| Formula | Space group | Method | Remark | Formation energy [eV/atom] |
|---|---|---|---|---|
| ZnHgGe2P2As2 | P1 | hybrid DFT (HSE06) | - | -0.13 |
| SrHOCl | P63mc | hybrid DFT (HSE06) | - | -2.24 |
| Ag2Ga2SO3 | C2 | DFT (r2SCAN) | - | -1.17 |
| Pb4CdSe2STe2 | Cm | hybrid DFT (HSE06) | - | -0.51 |
| MgYPt2Si2 | P-3m1 | MACE-MPA-0 (machine-learned potential) | - | -0.95 |
| Sn2SiGeO8 | C2 | WC | doubtful: it includes the strain energy of another functional's geometry | -1.77 |
| Cd5ZnO6 | C2/m | optPBE-vdW | doubtful: it includes the strain energy of another functional's geometry | -1.20 |
| Ca6Sc2Cu3Au5 | I4mm | DFT (r2SCAN) | - | -0.54 |